Calculated properties

With HSE, we obtain for Ag2HgGeSe2S2 in C2, no. 5 a calculated smallest direct gap of 0.93 eV and a calculated energy gap including spin-orbit interaction of 0.89 eV.

Calculations on a (201)-oriented surface of Fe3Co7 in C2/m, no. 12 with r²SCAN yield an electron work function of 4.4 eV.

With r²SCAN, we obtain for Pd2Se in Pnma an incompressibility of 110 GPa.

Calculations on ZnBe3Te4 in I-42m, no. 121 with r²SCAN yield a rigidity modulus of 37 GPa and a Young's modulus of 91 GPa.

Calculations on a (10-11)-oriented surface of BaSrAuN in R3m, no. 160 with r²SCAN yield a surface formation energy of 0.5 J/m2.

Calculations on a (110)-oriented surface of Ba3IrO6 in C2/m, no. 12 with r²SCAN (remark: perhaps lowered by a distortion) yield a surface formation energy of 0.8 J/m2.

Calculations on a (001)-oriented surface of MgAlH5 in C222_1, no. 20 with r²SCAN (remark: may be polar) yield a surface formation energy of 1.1 J/m2.

Calculations on Hg2ZnTe3 in Cc, no. 9 with r2SCAN+rVV10 yield a rigidity modulus of 17 GPa and a Young's modulus of 44 GPa.